Computed values

Measurements on MgTe (phase not stated) find a zone-centre TO phonon of 235 cm⁻¹ (300 K, Raman spectroscopy). At the GGA-PBEsol level, cubic MgTe [F-43m] (remark: without LO-TO splitting) shows a highest-frequency Γ mode without LO–TO splitting of 238 cm⁻¹.
At the GGA-PBEsol level, tetragonal Co4Zn [I4/m] (at 8 GPa) shows a V/N of 10.4 Å3/atom.
At the SevenNet-0 (machine-learned potential) level, triclinic CaAl2Ga2O7 [P-1] shows a V/N of 13.4 Å3/atom.
At the OFR2 level, tetragonal Mg3BN3 [P4/mmm] (+3.6% shear strain between [110] and [001]) shows an energy difference ΔE with respect to the unstrained lattice of 0.988 meV atom⁻¹ and a σ_shear of 0.938 GPa.
At the PBEsol on HSE06 bands + spin-orbit coupling level, tetragonal YSc2InN4 [I4/mmm] (+2% uniaxial strain along [110]) shows an orientation-averaged electron mobility at 300 K of 202.0 cm² V⁻¹ s⁻¹ and an electron mobility along the stress direction at 300 K of 272.4 cm² V⁻¹ s⁻¹.
According to r²SCAN, rhombohedral RbCrS2 [R3m] (+2% biaxial strain in the (10-10) plane) has a V/N of 22.3 Å3/atom.
At the GGA-PBEsol level, YAgSSe [R-3m] (remark: without LO-TO splitting) shows a highest-frequency Γ mode without LO–TO splitting of 297 cm⁻¹.
According to PET-OMAD-S (machine-learned potential), tetragonal BeCdSi2As4 [I-4] has a Hill shear modulus of 39.62 GPa, an isotropic Young's modulus in the Voigt–Reuss–Hill (VRH) scheme of 100.2 GPa, a C11 of 108.0 GPa, a C12 of 52.63 GPa, a C13 of 53.07 GPa and a C33 of 105.6 GPa.
According to HSEsol, tetragonal SrCuO2 has a V/N of 12.8 Å3/atom.
According to r²SCAN, cubic LiTiPdAl [F-43m] has a V/N of 14.4 Å3/atom.
At the SevenNet-0+D3(BJ) (machine-learned potential) level, tetragonal CaC4Se4 [I41/amd] shows a lowest ω_opt(Γ) (< 0 if imaginary) of -53.30 cm⁻¹.
According to r²SCAN, InAlO3 [R32] (remark: without LO-TO splitting) has a highest-frequency Γ mode without LO–TO splitting of 693 cm⁻¹.